{"compound": "β-Si3N4(0001) terminated with 6.0 NH2 and 6.0 NH groups per nm²", "system": "reaction N-H* + Ge(OEt)4 → N-Ge(OEt)3* + EtOH (first ligand exchange), cell area 1.50 nm²", "method": "transition-state theory on HSE06-D3(BJ)//r2SCAN+rVV10 with a ωB97M-V cluster correction", "remark": "r2SCAN+rVV10 missed its lab check on barriers", "log10 of the rate constant of crossing the barrier in s⁻¹ (from the adsorbed state, 100 °C)": 5.2, "log10 of the rate constant of crossing the barrier in s⁻¹ (from the adsorbed state, 200 °C)": 6.9, "log10 of the rate constant of crossing the barrier in s⁻¹ (from the adsorbed state, 300 °C)": 7.9, "log10 of the rate constant of crossing the barrier in s⁻¹ (from the adsorbed state, 400 °C)": 8.7}
{"compound": "otherwise clean Ge(001)-2×1 with in-plane strain ε∥ = −1.5%", "system": "reaction SiH2Cl* → SiH2* + Cl* (decomposition of an adsorbed fragment; the group's Cl moves to a surface Ge atom that is three or more bonds from its site, and its Si atom bonds to a surface Ge atom that is two bonds from its site) at the two atoms of one dimer (Ge-SiH2Cl and Ge-Cl), 2.48 nm² supercell", "method": "transition-state theory on r2SCAN+rVV10", "remark": "this method missed its lab check on barriers; a state with two lone dangling bonds may have a lower, spin-polarized form; the reference surface relaxed to a lower form", "log10 of the rate constant of crossing the barrier in s⁻¹ (300 °C)": 2.4, "log10 of the rate constant of crossing the barrier in s⁻¹ (400 °C)": 3.9, "log10 of the rate constant of crossing the barrier in s⁻¹ (500 °C)": 5.0}
{"compound": "amorphous SiO2 with 4.1 OH per nm²", "system": "etch step (*O)3Si(OH) + HF(g) → (*O)3SiF + H2O(g) (HF replacing OH), at a site where one Si atom starts bonded to O at 1.60, O at 1.63, O at 1.64, O at 1.64 Å, 1.45 nm² cell", "method": "transition-state theory on RPBE//r2SCAN+rVV10", "remark": "r2SCAN+rVV10 missed its lab check on barriers; one patch of a glass that a learned potential made; one site of one small amorphous model; the surface is metastable, as it has a lower form", "log10 of the rate constant of crossing the barrier in s⁻¹ (from the adsorbed state, 25 °C)": -9.0, "log10 of the rate constant of crossing the barrier in s⁻¹ (from the adsorbed state, 250 °C)": 0.1}
{"compound": "OH/H-terminated Si0.5Ge0.5(100) (OH on Si and H on Ge in each dimer, alternating sides of the row)", "system": "etch step (*Ge)(*GeH)(*Si)Si(OH) + HF(g) + HF(g) → (*Ge)(*Si)SiF(OH) + *GeH2 + HF(g) (HF breaking the Si-Ge dimer bond, with a second HF as the proton's relay), initial coordination shell of Si: O at 1.66 Å, Si at 2.36 Å, two Ge at 2.40 and 2.46 Å, rupture of the 2.46 Å bond, supercell area 1.22 nm²", "method": "transition-state theory on r2SCAN+rVV10", "remark": "this method missed its lab check on barriers; a higher saddle may lie on the way; one random arrangement of the alloy", "log10 of the rate constant of crossing the barrier in s⁻¹ (from the adsorbed state, 25 °C)": -11.2, "log10 of the rate constant of crossing the barrier in s⁻¹ (from the adsorbed state, 250 °C)": -0.9, "log10 of the rate constant of crossing the barrier in s⁻¹ (from the adsorbed state, 600 °C)": 4.6}
{"compound": "(2×1)-reconstructed Si(100) carrying one F on every dimer atom", "system": "etch step (*Si)2(*SiF)GeF + HF(g) → (*Si)2GeF2 + *SiHF (HF breaking the Ge-Si dimer bond; Ge in place of the reacting Si atom), 1.18 nm² supercell", "method": "transition-state theory on r2SCAN+rVV10", "remark": "this method missed its lab check on barriers", "log10 of the rate constant of crossing the barrier in s⁻¹ (from the adsorbed state, 25 °C)": -15.0, "log10 of the rate constant of crossing the barrier in s⁻¹ (from the adsorbed state, 250 °C)": -3.0, "log10 of the rate constant of crossing the barrier in s⁻¹ (from the adsorbed state, 600 °C)": 3.4}
{"compound": "adsorbate-free TiN(100)", "system": "reaction H2O → OH* + H* (dissociative adsorption), 1.16 nm² supercell", "method": "transition-state theory on rev-vdW-DF2//r2SCAN+rVV10", "remark": "r2SCAN+rVV10 missed its lab check on barriers; its electronic state is in doubt", "log10 of the rate constant of crossing the barrier in s⁻¹ (from the adsorbed state, 400 °C)": 9.9}